DFT results

Q: What does r²SCAN+rVV10 give for rhombohedral Ag3SeCl (R3)?
A: The mass density is 6.59 g/cm3, the signed distance to the hull of all other phases (positive above) is 43 meV/atom and the cohesive energy (E_coh) is 3.01 eV atom⁻¹.

Task: estimate the r²SCAN+U+rVV10 result for Rb2CrVCl6 (C2/m).
Answer: calculated smallest direct gap 1.57 eV

Q: What does r2SCAN give for tetragonal NiMgN (P4/mmm)?
A: The incompressibility is 139 GPa.

Task: estimate the HSE06 result for cubic GaMgSc (F-43m).
Answer: calculated smallest direct gap 0.55 eV

Q: What does r2SCAN give for trigonal AlCo3Y2 (P3_121)?
A: The volume per atom is 17 Å³/atom.

Task: estimate the r²SCAN+U result for monoclinic AlMnLa2O6 (C2/m).
Answer: mass density 6.53 g/cm3

Q: What does r2SCAN give for tetragonal GaRhPt2 (I4/mmm) (NM calculation)?
A: The volume per atom is 15 Å³/atom.

Q: What does HSE06 give for rhombohedral ScY3O6 (R3)?
A: The calculated smallest direct gap is 6.26 eV.

Q: What does HSE06 give for orthorhombic HgCuSBr (Pmma)?
A: The calculated smallest direct gap is 1.98 eV.

Task: estimate the r2SCAN result for orthorhombic Ir2Ba2SbAs (Pmc2_1).
Answer: calculated band gap Eg 0.0 eV

Q: What does HSE06 give for trigonal HfInCsF6 (P3m1)?
A: The heat of formation is -3.3 eV atom⁻¹.

Q: What does r²SCANh give for SrLa2Al2O7 (I4mm)?
A: The calculated band gap Eg is 4.1 eV.

Q: What does r²SCAN+rVV10 give for hexagonal lithium potassium tungstate (KLiWO4) (P6_3)?
A: The calculated band gap Eg is 5.1 eV.

Task: estimate the HSEsol result for BaAg2SnS4 (I222).
Answer: heat of formation -0.9 eV atom⁻¹

Q: What does r2SCAN give for tetragonal MoTa2B2 (P4/mbm)?
A: The heat of formation is -0.8 eV atom⁻¹.

Task: estimate the r2SCAN result for cubic double perovskite MnSr2TeO6.
Answer: heat of formation -2.3 eV atom⁻¹

Q: What does r2SCAN give for hexagonal ZnBe5Zr3 (P-62m)?
A: The total magnetic moment per atom is 0.0 μ_B/atom.

Task: estimate the r2SCAN result for hexagonal SnGaAu2 (P-6m2).
Answer: total magnetic moment per atom 0.0 μ_B/atom

Task: estimate the r2SCAN result for tetragonal Mn7O12As (P-4m2).
Answer: heat of formation -1.8 eV atom⁻¹

Task: estimate the r2SCAN result for Ca3LaSbTe3 (Pmma).
Answer: total magnetic moment per atom 0.0 μ_B/atom

Q: What does r2SCAN give for AlSbOF4 (Cc)?
A: The heat of formation is -3.0 eV atom⁻¹.

Q: What does r²SCAN+rVV10 give for orthorhombic KLi2O3H3 (Ama2)?
A: The calculated band gap Eg is 5.5 eV.

Q: What does DD-r²SCANH give for hexagonal AlKSiO4 (P6_3)?
A: The calculated band gap Eg is 9.0 eV.

Q: What does r2SCAN give for orthorhombic Sn4LiRbCs2 (Cmcm)?
A: The heat of formation is -0.4 eV atom⁻¹.